Calculated properties

PBEsol+D3(BJ) run on ordered BaMgTe1.5Se0.5 (Pm) finished: calculated energy band gap = 1.25 eV
optB88-vdW run on Sn3Te2Se (R32) finished: electronic DOS in a window of about ±0.2 eV centered on the Fermi energy = 0.337 states/eV per atom
revTPSS run on ScAlNb2O8 (P2) (remark: doubtful: it includes the strain energy of another functional's geometry) finished: E_f = -2.80 eV atom⁻¹
HSE06 run on TaNbW6 (P4/mmm) (remark: without LO-TO splitting) finished: maximum zone-center phonon frequency (no LO-TO splitting) = 265 cm^-1
HSE06 run on Ba2NbSnO6 (Fm-3m) finished: compression modulus = 142 GPa
PBEsol run on K3VS2Se2 (Cmm2) finished: mean atomic volume = 57.1 Å³ per atom
PET-OMAD-S (machine-learned potential) run on SnZrCl6 (R-3) finished: compression modulus = 14 GPa
MACE-MPA-0 (machine-learned potential) run on MgGeZn2S2O2 (Pmm2) (remark: doubtful: the cell and its end members may not have kept one structure) finished: ΔE_mix vs. Pmm2 MgGeZn2O4 and Pmm2 MgGeZn2S4 = 32.25 meV atom⁻¹
r²SCAN+D3(BJ) run on ordered PtS0.6SeTe0.4 (P3m1), (0001)-plane biaxial strain: -3%, cell clamped out of plane (remark: doubtful: two programs disagree under rVV10) finished: energy difference ΔE with respect to the unstrained lattice = 28.44 meV atom⁻¹
HSE06 run on C2Si3 (Imm2) finished: calculated energy band gap = 0.00 eV
TPSSh run on CsLiCdS2 (P3m1) finished: calculated minimum direct band gap = 2.472 eV
HISS run on TiP (Fm-3m), at the lattice parameters of AlP finished: calculated energy band gap = 0.00 eV